Simulation summary

Crystal & Symmetry & Case & Functional & ΔEf [eV] \\
\hline
Ti₂NbAl₅ & #25 & neutral Nb on the Al site (site 2 of 5), 32-site supercell, all Δμ = 0 relative to the elemental phases & PET-MAD-S 1.6 (machine-learned potential) & 0.99 \\